At the r²SCAN level, the Σ79 (11 1 6)[11-2] symmetric tilt grain boundary in bcc Ta shows a shortest Ta–Ta interatomic distance of 2.54 Å.